Simulation summary

Formula	Space group	Case	Method	Result
monoclinic Li$_5$VO$_5$	No. 12	-	PET-OMAD-S+D3(BJ) (machine-learned potential)	polycrystalline shear modulus in the Voigt-Reuss-Hill approximation 73.61 GPa; polycrystalline Young's modulus (Hill) 181.7 GPa; Poisson's ratio (Hill) 0.234; longitudinal wave speed c$_L$ in a polycrystal 8.420 km s⁻¹; aggregate shear-wave velocity V$_S$ 4.959 km s⁻¹; elastic Debye temperature θ$_D$ 806.4 K
monoclinic BiAsTe$_3$	No. 8	-	PET-OMat-S+D3(BJ) (machine-learned potential)	polycrystalline shear modulus in the Voigt-Reuss-Hill approximation 15.09 GPa; polycrystalline Young's modulus (Hill) 39.14 GPa; Poisson's ratio (Hill) 0.297
Ga3As2Sb	P3m1	-	PET-OMAD-S (machine-learned potential)	polycrystalline shear modulus in the Voigt-Reuss-Hill approximation 34.01 GPa; polycrystalline Young's modulus (Hill) 84.94 GPa; c$_{11}$ 106.8 GPa; c$_{12}$ 32.96 GPa; c$_{13}$ 27.75 GPa; c$_{33}$ 116.9 GPa
orthorhombic In$_3$BP$_3$Sb	No. 38	-	PET-MAD-S 1.6 (machine-learned potential)	polycrystalline shear modulus in the Voigt-Reuss-Hill approximation 35.49 GPa; polycrystalline Young's modulus (Hill) 90.83 GPa; Poisson's ratio (Hill) 0.280; empirically estimated Vickers hardness 5.359 GPa; longitudinal wave speed c$_L$ in a polycrystal 4.809 km s⁻¹; aggregate shear-wave velocity V$_S$ 2.660 km s⁻¹
rhombohedral CaY$_2$GeO$_6$	No. 148	-	PET-OMat-S (machine-learned potential)	polycrystalline shear modulus in the Voigt-Reuss-Hill approximation 64.97 GPa; polycrystalline Young's modulus (Hill) 163.3 GPa; c$_{11}$ 248.2 GPa; c$_{12}$ 93.71 GPa; c$_{13}$ 35.66 GPa; c$_{33}$ 199.7 GPa
cubic Hf$_3$NbC$_4$	No. 221	-	PET-OMAD-S (machine-learned potential)	polycrystalline shear modulus in the Voigt-Reuss-Hill approximation 164.8 GPa; polycrystalline Young's modulus (Hill) 404.7 GPa; c$_{11}$ 553.1 GPa; c$_{12}$ 95.26 GPa; c$_{44}$ 131.9 GPa; Poisson's ratio (Hill) 0.228
Pb5CdSe3Te3	P3m1	-	PET-MAD-S 1.6 (machine-learned potential)	polycrystalline shear modulus in the Voigt-Reuss-Hill approximation 16.45 GPa; polycrystalline Young's modulus (Hill) 43.95 GPa; c$_{11}$ 59.55 GPa; c$_{12}$ 36.92 GPa; c$_{13}$ 36.07 GPa; c$_{33}$ 64.72 GPa
cubic Ba$_2$AlNbO$_6$	No. 225	-	SevenNet-0 (machine-learned potential)	polycrystalline shear modulus in the Voigt-Reuss-Hill approximation 80.36 GPa; polycrystalline Young's modulus (Hill) 205.2 GPa; c$_{11}$ 219.2 GPa; c$_{12}$ 120.3 GPa; c$_{44}$ 111.3 GPa; Poisson's ratio (Hill) 0.277
Hg6S5Te	P3m1	-	PBEsol	polycrystalline shear modulus in the Voigt-Reuss-Hill approximation 14.24 GPa; polycrystalline Young's modulus (Hill) 39.33 GPa; c$_{11}$ 75.58 GPa; c$_{12}$ 48.23 GPa; c$_{13}$ 40.29 GPa; c$_{33}$ 88.23 GPa
rhombohedral ordered InP$_{0.2}$Sb$_{0.8}$	No. 160	-	PET-OMAD-S (machine-learned potential)	polycrystalline shear modulus in the Voigt-Reuss-Hill approximation 20.50 GPa; polycrystalline Young's modulus (Hill) 53.22 GPa; c$_{11}$ 74.43 GPa; c$_{12}$ 28.67 GPa; c$_{13}$ 26.96 GPa; c$_{33}$ 81.85 GPa
marcasite-type FeSe$_2$	No. 58	pressurized to 4 GPa	PBEsol	polycrystalline shear modulus in the Voigt-Reuss-Hill approximation 109.3 GPa; polycrystalline Young's modulus (Hill) 266.4 GPa; Poisson's ratio (Hill) 0.219; longitudinal wave speed c$_L$ in a polycrystal 6.306 km s⁻¹; aggregate shear-wave velocity V$_S$ 3.782 km s⁻¹
cubic antiperovskite Sr$_3$SiO	No. 221	-	PBEsol	polycrystalline shear modulus in the Voigt-Reuss-Hill approximation 41.32 GPa; polycrystalline Young's modulus (Hill) 98.20 GPa; c$_{11}$ 111.4 GPa; c$_{12}$ 23.04 GPa; c$_{44}$ 39.51 GPa; max. Γ phonon freq. (computed cell) 362.9 cm^-1
orthorhombic Y$_2$Ag$_2$ZnHgGa$_4$	No. 21	-	PET-OMat-S (machine-learned potential)	polycrystalline shear modulus in the Voigt-Reuss-Hill approximation 28.09 GPa; polycrystalline Young's modulus (Hill) 74.99 GPa; Poisson's ratio (Hill) 0.335; longitudinal wave speed c$_L$ in a polycrystal 3.816 km s⁻¹; aggregate shear-wave velocity V$_S$ 1.902 km s⁻¹; elastic Debye temperature θ$_D$ 233.8 K
monoclinic Cd$_3$In$_2$GaBi$_3$S$_3$	No. 8	-	MACE-MPA-0 (machine-learned potential)	polycrystalline shear modulus in the Voigt-Reuss-Hill approximation 12.02 GPa; polycrystalline Young's modulus (Hill) 32.87 GPa; Poisson's ratio (Hill) 0.368; longitudinal wave speed c$_L$ in a polycrystal 3.102 km s⁻¹; aggregate shear-wave velocity V$_S$ 1.418 km s⁻¹; elastic Debye temperature θ$_D$ 150.7 K
NbMo	Imma	-	PET-OMAD-S (machine-learned potential)	polycrystalline shear modulus in the Voigt-Reuss-Hill approximation 65.64 GPa; polycrystalline Young's modulus (Hill) 177.6 GPa; energy per atom referenced to the CsCl-type structure 0.43 meV/atom; Poisson's ratio (Hill) 0.353; longitudinal wave speed c$_L$ in a polycrystal 5.484 km s⁻¹; aggregate shear-wave velocity V$_S$ 2.615 km s⁻¹
cubic CsVP$_2$	No. 227	-	PET-OMAD-S (machine-learned potential)	polycrystalline shear modulus in the Voigt-Reuss-Hill approximation 3.94 GPa; polycrystalline Young's modulus (Hill) 11.50 GPa; c$_{11}$ 48.83 GPa; c$_{12}$ 42.92 GPa; c$_{44}$ 4.78 GPa; Poisson's ratio (Hill) 0.457
orthorhombic Mg$_3$Zr$_2$TiPd$_6$	No. 71	-	PET-MAD-S 1.6 (machine-learned potential)	polycrystalline shear modulus in the Voigt-Reuss-Hill approximation 25.97 GPa; polycrystalline Young's modulus (Hill) 72.29 GPa; max. Γ phonon freq. (computed cell) 281.1 cm^-1; ΔE$_{mix}$ vs. Fm-3m MgZrPd$_2$ and Fm-3m MgTiPd$_2$ 0.216 meV/atom; Poisson's ratio (Hill) 0.392; longitudinal wave speed c$_L$ in a polycrystal 4.340 km s⁻¹
orthorhombic Rb$_4$HICl$_2$	No. 65	-	MACE-MPA-0 (machine-learned potential)	polycrystalline shear modulus in the Voigt-Reuss-Hill approximation 7.37 GPa; polycrystalline Young's modulus (Hill) 18.91 GPa; max. Γ phonon freq. (computed cell) 536.3 cm^-1; Poisson's ratio (Hill) 0.283; longitudinal wave speed c$_L$ in a polycrystal 2.845 km s⁻¹; aggregate shear-wave velocity V$_S$ 1.565 km s⁻¹
tetragonal Sr$_2$HfS$_4$	No. 139	-	LDA	polycrystalline shear modulus in the Voigt-Reuss-Hill approximation 34.19 GPa; polycrystalline Young's modulus (Hill) 88.63 GPa; c$_{11}$ 156.0 GPa; c$_{12}$ 26.22 GPa; c$_{13}$ 37.28 GPa
Au2CuSbS4	I-42m	-	PET-OMAD-S (machine-learned potential)	polycrystalline shear modulus in the Voigt-Reuss-Hill approximation 4.54 GPa; polycrystalline Young's modulus (Hill) 13.35 GPa; c$_{11}$ 76.18 GPa; c$_{12}$ 71.77 GPa; c$_{13}$ 72.65 GPa; c$_{33}$ 90.27 GPa
cubic AgPtCu$_4$	No. 216	-	EAM (force field)	polycrystalline shear modulus in the Voigt-Reuss-Hill approximation 60.43 GPa; polycrystalline Young's modulus (Hill) 159.7 GPa; c$_{11}$ 212.9 GPa; c$_{12}$ 117.5 GPa; c$_{44}$ 70.80 GPa; Poisson's ratio (Hill) 0.322
TiVC2	P4/mmm	-	PET-OMAD-S (machine-learned potential)	polycrystalline shear modulus in the Voigt-Reuss-Hill approximation 171.2 GPa; polycrystalline Young's modulus (Hill) 419.2 GPa; max. Γ phonon freq. (computed cell) 675.8 cm^-1; ΔE$_{mix}$ vs. Fm-3m TiC and Fm-3m VC -0.005 meV/atom; Poisson's ratio (Hill) 0.225; longitudinal wave speed c$_L$ in a polycrystal 9.358 km s⁻¹
trigonal Cd$_3$HgS$_2$Te$_2$	No. 156	-	LDA	polycrystalline shear modulus in the Voigt-Reuss-Hill approximation 14.76 GPa; polycrystalline Young's modulus (Hill) 40.44 GPa; c$_{11}$ 72.61 GPa; c$_{12}$ 43.56 GPa; c$_{13}$ 37.13 GPa; c$_{33}$ 87.11 GPa
hexagonal WAlB$_4$	No. 191	-	MACE-MPA-0 (machine-learned potential)	polycrystalline shear modulus in the Voigt-Reuss-Hill approximation 103.8 GPa; polycrystalline Young's modulus (Hill) 281.7 GPa; c$_{11}$ 611.4 GPa; c$_{12}$ 238.2 GPa; c$_{13}$ 187.4 GPa; c$_{33}$ 510.1 GPa